Computed values

Calculations on the (11$\bar{2}$0) face of Au1 Cl2 K1 (P6$_3$/mmc, #194) (7.4 Å film) with PBEsol yield an electron affinity of 2.30 eV.
Calculations on a (110) film of Cs2 H6 Na1 Sc1 (about 9 Å thick) with optB88-vdW yield an electron affinity of 2.54 eV.
With PBEsol+D3, we obtain for the (11-20) surface of CsClF6 (R-3m) (5.7 Å film) an electron affinity of 4.22 eV.
Calculations on a sheet of Mo1 S7 Se1 W3 (Pm, #6) (2 layers) with rev-vdW-DF2 (remark: doubtful) yield an electron affinity of 4.07 eV.
Calculations on the (001) face of Ag4 O5 Te1 (I4/m, #87) (7.8 Å film) with rev-vdW-DF2 yield an electron affinity of 5.63 eV.
With HSE06, we obtain for the (100) face of Mg1 S3 Zn2 (Cmc2$_1$, #36) (17.4 Å film) an electron affinity of 3.22 eV.
With rVV10, we obtain for a sheet of As1 P1 (C2/m, #12) (2 layers) an electron affinity of 4.39 eV.
With r2SCAN, we obtain for the (001) surface of Ca3FeN3 (Cmcm) (9.9 Å film) an electron affinity of 2.87 eV.
With LDA, we obtain for the (010) face of Bi3 In1 Se6 (P2$_1$/m, #11) (4.1 Å film) an electron affinity of 4.53 eV.
Calculations on a (110) film of In2 P1 Sb1 (about 9 Å thick, with N for the outermost P) with r2SCAN yield an electron affinity of 4.17 eV.
With SG4, we obtain for the (11$\bar{2}$0) face of Bi1 K1 S1 Te1 (R3m, #160) (4.3 Å film) an electron affinity of 2.35 eV.
Calculations on the (010) face of Bi1 O8 Sb1 Sc2 (Cmmm, #65) (10.4 Å film) with LAK yield an electron affinity of 6.59 eV.